First-principles data

bare anatase TiO2(101), top Ti atom (originally bonded to 5 O) carrying 2 hfac (the surface has 2 H on its O atoms), 1.55 nm² cell by r²SCAN+rVV10 (remark: a state may be metastable; crowded by its periodic images) → QTAIM charge of the Ti atom 2.35 e, total Bader charge on the ligands -1.44 e, displacement of the Ti atom away from the surface 0.19 angstrom, shortest Ti–surface bond length 1.85 angstrom, number of remaining Ti–surface bonds 4